Task: estimate the rev-vdW-DF2//r²SCAN+rVV10 result for the reaction O-SiH3* + H2O2 → O-SiH2(OOH)* + H2 (co-reactant's ligand exchange; following O-H* + SiH3(NiPr2) → O-SiH3* + HNiPr2; the grafted Si is bonded to one O of the surface) on SiO2(101) surface (α-cristobalite) bearing 4.9 OH/nm² as single silanols (1.63 nm² cell) (remark: not checked against measurements).
Answer: adsorption energy prior to reaction, negative for binding -0.69 eV, E(separated products) − E(separated reactants) -0.98 eV, reaction energy at the most stable site found, from separated reactants to separated products -1.25 eV, pre-desorption reaction energy, from separated reactants to adsorbed products -1.07 eV and desorption energy of the gas-phase product 0.09 eV

Task: estimate the HSE06-D3(BJ)//r²SCAN+rVV10 with a CCSD(T) cluster correction result for the reaction H(g) + Cl* → HCl(g) (abstraction by a radical) at a surface Si atom on Cl-covered Si(111) (1.15 nm² cell) (remark: not checked against measurements).
Answer: adsorption energy prior to reaction, negative for binding -0.02 eV, E(separated products) − E(separated reactants) -0.41 eV, pre-desorption reaction energy, from separated reactants to adsorbed products -0.64 eV and desorption energy of the gas-phase product 0.24 eV